Simulation summary

crystal  symmetry  case  theory  remark  result
Cu(111) (clean surface)  -  reaction Ru(EtCp)2 → C14H17Ru* + H* (by C-H scission; Ru(EtCp)2 = bis(ethylcyclopentadienyl)ruthenium) at a full inhibitor layer of 2,2,6,6-tetramethyl-3,5-heptanedione (enol) (bound by Hthd → C11H19O2* + ½ H2; 1.3 per nm²), 1.48 nm² cell, gas at 10 Pa  transition-state theory on rev-vdW-DF2//r2SCAN+rVV10  not checked against measurements; the inhibitors move aside, over an unknown barrier; with estimated vibrations  Arrhenius E_a of the reaction from the adsorbed state at 250 °C 1.41 eV; log10 of the forward rate constant from the adsorbed state (s⁻¹) at 250 °C 0.3; lg(k_rev/s⁻¹), T = 250 °C 6.4; log10 of the reactive sticking coefficient at 250 °C -12.7
ZnPtSc  No. 63  r2SCAN structure, axes a < c < b  r²SCAN  -  G/A (ballistic) across (001) 0.556 ×10¹⁵ S/m²; G/A (ballistic) across (100) 0.667 ×10¹⁵ S/m²; G/A (ballistic) across (010) 0.441 ×10¹⁵ S/m²; G/A (ballistic) across (110) 0.645 ×10¹⁵ S/m²; G/A (ballistic) across (101) 0.620 ×10¹⁵ S/m²; G/A (ballistic) across (011) 0.514 ×10¹⁵ S/m²
polar orthorhombic (Pca21) ZrO2 with Ce on 6.25% of the cation sites  -  (001) film at +3% biaxial strain, one quasi-random Zr30Ce2O64 cell, single domain, axis 1 the long one and 3 along the polarization as counted from fluorite  DFT-LDA  not checked against measurements  piezoelectric coefficient e33 -2.70 C/m2; piezoelectric coefficient e31 -2.91 C/m2; piezoelectric coefficient e32 -2.21 C/m2; piezoelectric coefficient e15 -0.55 C/m2; piezoelectric coefficient e24 0.52 C/m2
second intermediate in the aqueous cleavage of the Si-N bond of SiH(NH2)2-NHSiH3 (a cluster model of hydrogen-rich nitride or polysilazane) by OH⁻  -  3 further explicit waters, etchant at 1 mol/L, associative path; at this point: adduct  B3LYP-D4/C-PCM  -  Si–N_LG distance (LG: leaving group) 2.201 Å; Si-O bond length (entering group) 1.733 Å; entering group–reaction centre–leaving group bond angle 173 degrees